compound, symmetry, case, functional, remark, result
rhombohedral BiSnSbTe4, R3m, "two-dimensional structure, 2 layers", HSEsol, doubtful, EA 4.49 eV
tetragonal Rh2CeP2, P4/nmm, "(100) face, 8.2 Å film", DFT-PBEsol, -, electronic density of states near the Fermi level (within about 0.2 eV) 1.184 states/eV per atom
rhombohedral Ge4Si3C, R3m, "(11-20) face, 7.5 Å film", DFT-PBEsol, -, surface formation energy 0.77 J m⁻²
TaNbO5, Pmn21, "(100) surface, 9.6 Å film", HSE06@PBE, -, calculated band-gap energy 4.11 eV